DFT results

We ran PBEsol on Sc$_2$Pd$_3$Sn$_2$ (R3m, #160) and found that its stiffness matrix element C33 is 186.1 GPa, its stiffness matrix element C44 is 36.53 GPa, its isotropic Poisson ratio (VRH) is 0.366, its polycrystalline longitudinal elastic wave velocity v$_l$ is 4.534 km s⁻¹, its polycrystalline shear wave velocity is 2.084 km s⁻¹ and its Debye temperature (elastic) is 263.2 K.

When NaGaSe$_2$ (I$\bar{4}$2d, #122) is calculated with r²SCAN, the stiffness matrix element C33 is 27.57 GPa, the stiffness matrix element C44 is 19.17 GPa, the highest Γ-point phonon frequency of the simulation cell is 260.5 1/cm, the isotropic Poisson ratio (VRH) is 0.373, the polycrystalline longitudinal elastic wave velocity v$_l$ is 3.330 km s⁻¹ and the polycrystalline shear wave velocity is 1.500 km s⁻¹.

When MgRuAs (P$\bar{6}$2m, #189) is calculated with PBEsol, the stiffness matrix element C33 is 167.5 GPa, the stiffness matrix element C44 is 59.65 GPa, the isotropic Poisson ratio (VRH) is 0.321, the polycrystalline longitudinal elastic wave velocity v$_l$ is 5.570 km s⁻¹, the polycrystalline shear wave velocity is 2.859 km s⁻¹ and the Debye temperature (elastic) is 383.3 K.

When CaPtAl (P$\bar{6}$2m, #189) is calculated with PBEsol, the stiffness matrix element C33 is 145.6 GPa, the stiffness matrix element C44 is 47.50 GPa, the isotropic Poisson ratio (VRH) is 0.340, the polycrystalline longitudinal elastic wave velocity v$_l$ is 4.294 km s⁻¹, the polycrystalline shear wave velocity is 2.115 km s⁻¹ and the Debye temperature (elastic) is 263.6 K.

We ran PBEsol on Sr4Mg3Al (P4/mmm) and found that its stiffness matrix element C33 is 32.12 GPa, its stiffness matrix element C44 is 24.32 GPa, its isotropic Poisson ratio (VRH) is 0.234, its polycrystalline longitudinal elastic wave velocity v$_l$ is 3.967 km s⁻¹, its polycrystalline shear wave velocity is 2.338 km s⁻¹ and its Debye temperature (elastic) is 239.1 K.

We ran LDA on Mg$_6$IrZn (I4/mmm, #139) and found that its stiffness matrix element C33 is 61.39 GPa, its stiffness matrix element C44 is 62.91 GPa and its isotropic Poisson ratio (VRH) is 0.285.

When Ta$_5$MoN$_6$ (P$\bar{6}$, #174) is calculated with PBEsol, the stiffness matrix element C33 is 663.1 GPa, the stiffness matrix element C44 is 179.1 GPa and the isotropic Poisson ratio (VRH) is 0.282.

When Sc$_4$CSeS$_2$ (I4/mmm, #139) is calculated with HSE06, the stiffness matrix element C33 is 227.3 GPa, the stiffness matrix element C44 is 61.72 GPa, the highest Γ-point phonon frequency of the simulation cell is 551.5 1/cm, the isotropic Poisson ratio (VRH) is 0.210, the polycrystalline longitudinal elastic wave velocity v$_l$ is 7.195 km s⁻¹ and the polycrystalline shear wave velocity is 4.359 km s⁻¹.

Experimentally, HfO2 (phase not stated) has a Poisson's ratio of 0.2. We ran PBEsol on rutile hafnium dioxide (remark: doubtful: two programs disagree under PBEsol) and found that its stiffness matrix element C33 is 473.7 GPa and its isotropic Poisson ratio (VRH) is 0.299.

When Sb4TeSe3Br4 (P3m1) is calculated with LDA, the stiffness matrix element C33 is 34.89 GPa, the stiffness matrix element C44 is 14.80 GPa, the highest Γ-point phonon frequency of the simulation cell is 212.5 1/cm, the formation energy referenced to the P3m1 phases of SbTeBr and SbSeBr is 3.422 meV/atom and the isotropic Poisson ratio (VRH) is 0.269.

When Hf6GaBi2 (P-62m) is calculated with PBEsol, the stiffness matrix element C33 is 152.2 GPa, the stiffness matrix element C44 is 65.42 GPa, the isotropic Poisson ratio (VRH) is 0.298, the polycrystalline longitudinal elastic wave velocity v$_l$ is 3.770 km s⁻¹, the polycrystalline shear wave velocity is 2.022 km s⁻¹ and the Debye temperature (elastic) is 242.1 K.

When Sc$_7$AlN$_8$ (R$\bar{3}$m, #166) is calculated with PBEsol, the stiffness matrix element C33 is 454.1 GPa, the stiffness matrix element C44 is 155.0 GPa and the isotropic Poisson ratio (VRH) is 0.204.

When HfZrTaS$_6$ (P312, #149) is calculated with rVV10, the stiffness matrix element C33 is 48.70 GPa, the stiffness matrix element C44 is 11.90 GPa and the isotropic Poisson ratio (VRH) is 0.235.

We ran PBEsol on Ta$_3$WRu$_2$ (P4/mmm, #123) and found that its stiffness matrix element C33 is 430.5 GPa, its stiffness matrix element C44 is 96.42 GPa, its isotropic Poisson ratio (VRH) is 0.343, its polycrystalline longitudinal elastic wave velocity v$_l$ is 4.932 km s⁻¹, its polycrystalline shear wave velocity is 2.409 km s⁻¹ and its Debye temperature (elastic) is 320.8 K.

When ZrTi$_3$C$_2$Se$_2$ (P3m1, #156) is calculated with PBEsol, the stiffness matrix element C33 is 330.1 GPa, the stiffness matrix element C44 is 150.9 GPa and the isotropic Poisson ratio (VRH) is 0.208.

When Ti$_2$In$_3$ (P4/m, #83) is calculated with PBEsol, the stiffness matrix element C33 is 148.2 GPa, the stiffness matrix element C44 is 72.40 GPa, the isotropic Poisson ratio (VRH) is 0.265, the polycrystalline longitudinal elastic wave velocity v$_l$ is 4.755 km s⁻¹, the polycrystalline shear wave velocity is 2.689 km s⁻¹ and the Debye temperature (elastic) is 332.3 K.

We ran PBEsol on Al$_4$N$_3$P (P3m1, #156) and found that its stiffness matrix element C33 is 276.7 GPa, its stiffness matrix element C44 is 62.79 GPa, its isotropic Poisson ratio (VRH) is 0.294, its empirically predicted hardness H$_V$ is 10.89 GPa, its polycrystalline longitudinal elastic wave velocity v$_l$ is 9.065 km s⁻¹ and its polycrystalline shear wave velocity is 4.896 km s⁻¹.

We ran PBEsol on Ca$_2$Cu$_4$SiGe (P$\bar{3}$m1, #164) and found that its stiffness matrix element C33 is 96.32 GPa, its stiffness matrix element C44 is 23.04 GPa, its isotropic Poisson ratio (VRH) is 0.258, its polycrystalline longitudinal elastic wave velocity v$_l$ is 4.910 km s⁻¹, its polycrystalline shear wave velocity is 2.805 km s⁻¹ and its Debye temperature (elastic) is 356.2 K.

When Ru2Rh2NiAl5 (P4mm) is calculated with PBEsol, the stiffness matrix element C33 is 361.0 GPa, the stiffness matrix element C44 is 120.5 GPa, the isotropic Poisson ratio (VRH) is 0.263, the polycrystalline longitudinal elastic wave velocity v$_l$ is 6.813 km s⁻¹, the polycrystalline shear wave velocity is 3.861 km s⁻¹ and the Debye temperature (elastic) is 545.3 K.

We ran HSE06 on Ti$_2$CAs (P6$_3$/mmc, #194) and found that its stiffness matrix element C33 is 336.6 GPa, its stiffness matrix element C44 is 166.7 GPa and its isotropic Poisson ratio (VRH) is 0.329.

We ran PBEsol on CdBe$_2$HgTe$_4$ (I$\bar{4}$, #82) and found that its stiffness matrix element C33 is 66.79 GPa, its stiffness matrix element C44 is 30.94 GPa, its highest Γ-point phonon frequency of the simulation cell is 465.4 1/cm, its isotropic Poisson ratio (VRH) is 0.293, its polycrystalline longitudinal elastic wave velocity v$_l$ is 3.594 km s⁻¹ and its polycrystalline shear wave velocity is 1.945 km s⁻¹.

We ran PBEsol on BaNbRhAs2 (I-4m2) and found that its stiffness matrix element C33 is 89.06 GPa, its stiffness matrix element C44 is 24.14 GPa, its isotropic Poisson ratio (VRH) is 0.367, its polycrystalline longitudinal elastic wave velocity v$_l$ is 3.825 km s⁻¹, its polycrystalline shear wave velocity is 1.751 km s⁻¹ and its Debye temperature (elastic) is 209.9 K.

When ZrIr$_2$Cu (P4/mmm, #123) is calculated with PBEsol, the stiffness matrix element C33 is 343.7 GPa, the stiffness matrix element C44 is 124.9 GPa and the isotropic Poisson ratio (VRH) is 0.303.

When K$_3$Au$_3$As$_2$ (R$\bar{3}$m, #166) is calculated with PBEsol, the stiffness matrix element C33 is 55.15 GPa, the stiffness matrix element C44 is 10.65 GPa, the isotropic Poisson ratio (VRH) is 0.325, the polycrystalline longitudinal elastic wave velocity v$_l$ is 2.473 km s⁻¹, the polycrystalline shear wave velocity is 1.259 km s⁻¹ and the Debye temperature (elastic) is 140.3 K.

When CaNb$_2$Ru$_3$ (P4/mmm, #123) is calculated with HSE06, the stiffness matrix element C33 is 235.0 GPa, the stiffness matrix element C44 is 66.32 GPa, the isotropic Poisson ratio (VRH) is 0.256, the polycrystalline longitudinal elastic wave velocity v$_l$ is 5.574 km s⁻¹, the polycrystalline shear wave velocity is 3.194 km s⁻¹ and the Debye temperature (elastic) is 409.9 K.

We ran PBEsol on Ti$_2$V$_2$Ir (I4/mmm, #139) and found that its stiffness matrix element C33 is 315.1 GPa, its stiffness matrix element C44 is 79.75 GPa, its isotropic Poisson ratio (VRH) is 0.320, its polycrystalline longitudinal elastic wave velocity v$_l$ is 5.760 km s⁻¹, its polycrystalline shear wave velocity is 2.963 km s⁻¹ and its Debye temperature (elastic) is 408.7 K.

We ran PBEsol on SrNiGe3 (I4mm) and found that its stiffness matrix element C33 is 142.6 GPa, its stiffness matrix element C44 is 51.23 GPa, its isotropic Poisson ratio (VRH) is 0.274, its polycrystalline longitudinal elastic wave velocity v$_l$ is 4.728 km s⁻¹, its polycrystalline shear wave velocity is 2.637 km s⁻¹ and its Debye temperature (elastic) is 330.1 K.

When Mg$_3$Rh$_2$Cu (P4/mmm, #123) is calculated with PBEsol, the stiffness matrix element C33 is 168.9 GPa, the stiffness matrix element C44 is 64.84 GPa, the isotropic Poisson ratio (VRH) is 0.290, the polycrystalline longitudinal elastic wave velocity v$_l$ is 5.263 km s⁻¹, the polycrystalline shear wave velocity is 2.860 km s⁻¹ and the Debye temperature (elastic) is 387.2 K.

When MgLa$_4$Cu (P4/mmm, #123) is calculated with PBEsol, the stiffness matrix element C33 is 29.07 GPa, the stiffness matrix element C44 is 26.79 GPa and the isotropic Poisson ratio (VRH) is 0.270.

When TaNbPd (P4/nmm, #129) is calculated with PBEsol, the stiffness matrix element C33 is 302.9 GPa, the stiffness matrix element C44 is 67.94 GPa, the isotropic Poisson ratio (VRH) is 0.353, the polycrystalline longitudinal elastic wave velocity v$_l$ is 4.855 km s⁻¹, the polycrystalline shear wave velocity is 2.316 km s⁻¹ and the Debye temperature (elastic) is 304.3 K.

When RuRh$_2$Ga$_3$ (P$\bar{3}$m1, #164) is calculated with PBEsol, the stiffness matrix element C33 is 349.1 GPa, the stiffness matrix element C44 is 98.07 GPa and the isotropic Poisson ratio (VRH) is 0.306.

We ran PBEsol on BaCuSe$_2$ (P4/nmm, #129) and found that its stiffness matrix element C33 is 86.69 GPa, its stiffness matrix element C44 is 16.98 GPa, its isotropic Poisson ratio (VRH) is 0.324, its polycrystalline longitudinal elastic wave velocity v$_l$ is 3.620 km s⁻¹, its polycrystalline shear wave velocity is 1.847 km s⁻¹ and its Debye temperature (elastic) is 212.5 K.